DFT (r2SCAN) gives the Sc-Pd-Bi compound ScPd6Bi (Fm-3m) a shear modulus of 56 GPa and a Young's modulus of 148 GPa.
DFT (r2SCAN) gives OsSi2 (C2/m) a net magnetic moment of 0.0 μB per atom.
r2SCAN+rVV10 predicts that HgPo (P3121) has a net magnetic moment of 0.0 μB per atom.
r2SCAN+rVV10 gives InSn2I4Cl (Fmm2) a net magnetic moment of 0.0 μB per atom.
DFT (r2SCAN) gives Cu2Na2O6Te (C2/m) a largest atomic moment of 0.65 μB, a magnetisation of 0.00 T and a lead of parallel spins over the best other order of -15 meV per magnetic atom.
PBEsol+U+V (U and V by linear response) predicts that FeCrVO7 (iron chromium vanadium oxide) (R3) (element: Fe) has a largest moment of an atom by PBEsol+U+V of 3.89 μB.
r2SCAN+rVV10 gives BiAuBr6 (bismuth gold bromide) (P42/m) a density of 5.95 g/cm³, an energy above competing phases of 61 meV/atom and a cohesive energy of 2.35 eV/atom.
DFT (r2SCAN) gives Sm4Fe3PdO12 (samarium iron palladium oxide) (P21/c) (remark: 4f moments left out) a largest atomic moment of 3.79 μB and a lead of parallel spins over the best other order of -224 meV per magnetic atom.
DFT (r2SCAN) gives the Fe-Co-Ni-Al compound FeCo2Ni2Al3 (Pn-3m) a density of 6.58 g/cm³, an energy above competing phases of 38 meV/atom, a cohesive energy of 4.77 eV/atom and a states at Fermi level of 0.21 per eV per atom.
DFT (r2SCAN) gives CeNi5Si3 (cerium nickel silicide) (Cmcm) (remark: the magnetic order is undecided) a net magnetic moment of 0.0 μB per atom.
DFT (r2SCAN) predicts that the Sr-Rh compound SrRh2 (P63/mmc) has a formation energy of -0.3 eV per atom.
DFT (r2SCAN) predicts that Cu3GeScSe4 (P-43m) has a density of 4.98 g/cm³ and a cohesive energy of 3.79 eV/atom.
DFT (PBE) gives NdCu2O4 (neodymium copper oxide) (C2/c) a density of 6.65 g/cm³, an energy above competing phases of -52 meV/atom and a states at Fermi level of 0.11 per eV per atom.
r2SCAN+U predicts that Li2WTcO6 (lithium tungsten technetium oxide) (R3) has a density of 6.44 g/cm³ and an energy above competing phases of 35 meV/atom.
an optimally tuned hybrid (PBE-based, with a spin-orbit correction) gives As4F2Hf2O13 (C2) a theoretical excess of the least direct gap over the band gap, by the optimally tuned hybrid of 0.00 eV.
DFT (r2SCAN) gives Sc3Zr2Sn3 (P63/mcm) a density of 5.99 g/cm³, a cohesive energy of 4.84 eV/atom and a states at Fermi level of 0.821 per eV per atom.